SiH2(SiH3)-H + H2O (aqueous Si–H cleavage, H3PO4-assisted, Si cluster model), microsolvated by 3 additional H2O, c(etchant) = 1 mol/L, direct path without an adduct; r2SCAN-D4/SMD//B3LYP-D4 (remark: this method missed its lab check); Gibbs energy of the reactant complex relative to the separated reactants (25 °C) 32.9 kJ/mol; Gibbs energy of the transition state relative to the separated reactants (Si-O forms, Si-H breaks and 3 H transfers, 25 °C) 118.7 kJ/mol; Gibbs energy of the product complex relative to the separated reactants (25 °C) -30.5 kJ/mol